We ran PBEsol on Ti₃NbCN₃ (space group P4mm) and found that its bulk modulus B is 301 GPa.
We ran PBEsol on SrCaAg₂ (space group Amm2) and found that its bulk modulus B is 35 GPa.